B3LYP-D3(BJ) gives Ge(iPr)Cl2(NHEt), 200 °C a ΔE of reaction on oxide of -0.39 eV.
VASP (PBEsol with hybrid band edges) gives (GaAs)_(1−x)(AlAs)_x with x = 23% (Cd doping 10^18.65 cm⁻³, Se co-doping 10^16.5 cm⁻³, growth temp. 400 °C, anion share 0.39) (remark: in holes, at the solubility limit) a log10 of the doping limit per cubic centimeter of 15.74.
VASP (PBE) gives Ge with an initial Ga concentration of 3×10²⁰ cm⁻³ to a depth of 15 nm and a bulk Sb concentration of 3×10¹⁷ cm⁻³ after 2 s of diffusion at 700 °C an active surface dopant concentration N_s of 27.2 10¹⁹ cm⁻³.
DFT (r2SCAN) predicts that Ca3Sb4O12F2 in R-3m has a volumetric mass density of 5.05 g/cc, a decomposition energy (negative if stable) of -5 meV per atom and an E_coh of 4.87 eV atom⁻¹.